MnFe2Pt4Ni5 [Pmm2], +2% biaxial strain in the (100) plane by DFT (LDA) => unit-cell parameter a 3.532 Å, unit-cell edge length b 3.713 Å, c 11.20 Å, density 14.02 g/cc, nearest-neighbor distance averaged over all atoms 2.532 Å, min. Fe–1NN distance 2.490 Å
TaMoSe4 [Pmmn], +3% biaxial strain in the (010) plane by PBE+D3(BJ) => unit-cell parameter a 3.453 Å, unit-cell edge length b 12.41 Å, c 5.995 Å, density 7.664 g/cc, nearest-neighbor distance averaged over all atoms 2.570 Å, min. Mo–1NN distance 2.565 Å